At the PET-OMat-S (machine-learned potential) level, In4P2AsSb (P3m1) shows a wavenumber of the lowest-lying optical phonon at the Brillouin zone centre (negative if imaginary) of 25.93 cm⁻¹.
According to PET-OMat-S (machine-learned potential), Mn<sub>2</sub>Fe<sub>4</sub>PtNi<sub>5</sub> intermetallic (Pmm2) has a wavenumber of the lowest-lying optical phonon at the Brillouin zone centre (negative if imaginary) of 40.86 cm⁻¹.
According to rVV10, C<sub>6</sub>Br<sub>4</sub>F<sub>8</sub>N<sub>2</sub>O<sub>6</sub> (P-1) has a wavenumber of the lowest-lying optical phonon at the Brillouin zone centre (negative if imaginary) of 13.64 cm⁻¹.
According to PET-MAD-S 1.6 (machine-learned potential), Mg2Si (Fm-3m) (+2.4% uniaxial strain along [111]) has a wavenumber of the lowest-lying optical phonon at the Brillouin zone centre (negative if imaginary) of 252.9 cm⁻¹.
According to PET-OMat-S (machine-learned potential), ordered GaP<sub>0.875</sub>Sb<sub>0.125</sub> (I-42m) has a wavenumber of the lowest-lying optical phonon at the Brillouin zone centre (negative if imaginary) of 69.24 cm⁻¹.
According to DFT-LDA, carbon dioxide (Pbcn) (at 3 GPa) has a wavenumber of the lowest-lying optical phonon at the Brillouin zone centre (negative if imaginary) of 16.96 cm⁻¹.
According to MACE-MPA-0 (machine-learned potential), YSc2InN4 (P2/m) has a wavenumber of the lowest-lying optical phonon at the Brillouin zone centre (negative if imaginary) of 112.7 cm⁻¹.
According to DFT (PBEsol), HfMo<sub>8</sub> intermetallic (I4/mmm) has a wavenumber of the lowest-lying optical phonon at the Brillouin zone centre (negative if imaginary) of 121.2 cm⁻¹.
At the PET-MAD-S 1.6 (machine-learned potential) level, InGaAlSb3 (I4mm) shows a wavenumber of the lowest-lying optical phonon at the Brillouin zone centre (negative if imaginary) of 33.72 cm⁻¹.
According to rVV10, C<sub>12</sub>H<sub>4</sub>F<sub>4</sub>Cl<sub>2</sub>Se<sub>2</sub> (P-1) (remark: doubtful: the cell isn't fully relaxed) has a wavenumber of the lowest-lying optical phonon at the Brillouin zone centre (negative if imaginary) of 30.25 cm⁻¹.
According to PET-MAD-S 1.6 (machine-learned potential), TiNb<sub>4</sub> intermetallic (I4/m) has a wavenumber of the lowest-lying optical phonon at the Brillouin zone centre (negative if imaginary) of 123.1 cm⁻¹.
At the PET-OMAD-S (machine-learned potential) level, ordered In<sub>0.6</sub>Sc<sub>0.4</sub>N (C2/m) shows a wavenumber of the lowest-lying optical phonon at the Brillouin zone centre (negative if imaginary) of 113.9 cm⁻¹.
According to PET-OMat-S (machine-learned potential), TaBi2 (Pnma) has a wavenumber of the lowest-lying optical phonon at the Brillouin zone centre (negative if imaginary) of 18.72 cm⁻¹.
According to vdW-DF2, SrPdSb<sub>2</sub>O<sub>6</sub> (R3) has a wavenumber of the lowest-lying optical phonon at the Brillouin zone centre (negative if imaginary) of 86.65 cm⁻¹.
At the EAM (force field) level, Fe<sub>13</sub>Co<sub>2</sub> intermetallic (C2/m) shows a wavenumber of the lowest-lying optical phonon at the Brillouin zone centre (negative if imaginary) of 118.1 cm⁻¹.
At the DFT (PBEsol) level, Ba<sub>2</sub>Zn<sub>2</sub>Ge (barium zinc germanide) (C2/c) shows a wavenumber of the lowest-lying optical phonon at the Brillouin zone centre (negative if imaginary) of 41.40 cm⁻¹.